Computed values

Cs2Ga2Te3S in P1; MS2 (remark: doubtful: it includes the strain energy of another functional's geometry); ΔH_mix relative to CsGaS2 (C2/c) and CsGaTe2 (C2/c): 14.30 meV per atom